Simulation summary

Task: estimate the r²SCAN result for HfPd4Pt3 (Immm).
Answer: electric field gradient Vzz at Hf 5.83 ×10²¹ V/m², hafnium electric field gradient (EFG) asymmetry parameter 0.47, absolute value of the nuclear quadrupole coupling constant of hafnium 475 MHz and highest NQR transition frequency for Hf 99.6 MHz

Task: estimate the r²SCAN with HSE06 band edges result for a K-on-Sc antisite defect in KO₂Sc (No. 166) (growth conditions giving the lowest defect formation energy) (remark: further charges may be stable).
Answer: E_f(q = -1, EF = E_VBM) 4.19 eV and E_f(q = -2, EF = E_VBM) 5.88 eV

Task: estimate the r²SCAN+rVV10 result for CdGaSSb (No. 160).
Answer: 298 K rms displacement ⟨u_c²⟩^(1/2) of cadmium atoms 0.122 Å, r.m.s. amplitude of thermal vibration of Cd transverse to the c-axis at T = 298 K 0.133 Å, 298 K rms displacement ⟨u_c²⟩^(1/2) of gallium atoms 0.118 Å, r.m.s. amplitude of thermal vibration of Ga transverse to the c-axis at T = 298 K 0.113 Å, 298 K rms displacement ⟨u_c²⟩^(1/2) of antimony atoms 0.108 Å and r.m.s. amplitude of thermal vibration of Sb transverse to the c-axis at T = 298 K 0.109 Å

Q: What does r²SCAN give for N₆OOs₂Sr₆ (No. 148)?
A: The absolute value of the nuclear quadrupole coupling constant of osmium is 705 MHz and the highest NQR transition frequency for Os is 352 MHz.

Task: estimate the r²SCAN with HSE06 band edges result for Nb-site Ti in Li₄NbO₁₂Ta₃ (No. 146) (growth conditions giving the lowest defect formation energy).
Answer: ΔHf (EF = E_VBM + Eg/2) 0.39 eV

Task: estimate the r²SCAN result for AgBiS₄Zr (No. 74).
Answer: hole-polaron mass m_pol 0.72 m_e

Q: What does r²SCAN give for the 189Os Mössbauer spectrum of HfOsTi₄ (No. 12)?
A: The quadrupole coupling eQV_zz at the Os site is -5.69 mm/s, the electric field gradient Vzz at Os is -7.99 ×10²¹ V/m² and the osmium electric field gradient (EFG) asymmetry parameter is 0.44.

Q: What does r²SCAN + spin-orbit coupling give for MnNa₆O₄ (No. 186)?
A: The m_orb(Mn) for M ∥ c is 0.002 μB and the Mn orbital moment for magnetization along the a axis is 0.002 μB.

Task: estimate the r²SCAN result for F₈Rb₂Ru (No. 12).
Answer: opposite-spin valence band edge below the VBM 0.17 eV and absolute difference between majority- and minority-spin CBM energies 0.00 eV

Q: What does r²SCAN with HSE06 band edges give for Al on Ge's site in yavapaiite-type BaGe(PO4)2 (C2/m) (in the growth that favours it most) (remark: further charges may be stable)?
A: The E_f(q = 0, EF = E_VBM) is 0.94 eV.

Q: What does r²SCAN give for CoPt2 (Cmcm)?
A: The 400–700 nm absorption cross section per volume of a sphere in water in the small-particle limit is 12 μm²/μm³ and the 700–1350 nm absorption cross section per volume of a sphere in water in the small-particle limit is 3.0 μm²/μm³.

Q: What does r²SCAN + spin-orbit coupling give for HfMn₂Pd₉ (No. 123)?
A: The anisotropy constant K is 0.15 MJ/m³ and the MCA energy is 0.085 meV per magnetic atom.

Q: What does r²SCAN + spin-orbit coupling give for Fe₃MnZr₄ (No. 123)?
A: The Mn orbital moment for magnetization along the a axis is -0.005 μB.

Task: estimate the r²SCAN result for AuGa₇Y₂ (No. 99).
Answer: electric field gradient Vzz at Au -4.11 ×10²¹ V/m², gold electric field gradient (EFG) asymmetry parameter 0.00, absolute value of the nuclear quadrupole coupling constant of gold 54.4 MHz and highest NQR transition frequency for Au 27.2 MHz

Q: What does r²SCAN give for CuMn₂O₆ (No. 162)?
A: The Curie transition temperature is 277 K, the mean-field critical temperature is 339 K, the Weiss constant θ is 339 K, the width of the magnon spectrum is 166 meV, the spin-wave stiffness is 440 meV Å² and the exchange stiffness coefficient is 6.3 pJ/m.

Q: What does r²SCAN+rVV10 give for tetragonal InGaAs₂(100) [zincblende (110)] with a hexagonal CuS(0001) overlayer?
A: The shortest nearest-neighbor distance across the interface is 2.40 Å and the interface dipole potential is 0.89 eV.